First-principles data

* HfGeSi4N8 (Pm): PBE (remark: doubtful: it includes the strain energy of another functional's geometry) GeSi2N4–HfSi2N4 mixing energy (Pm endmembers as reference) 17.68 meV atom⁻¹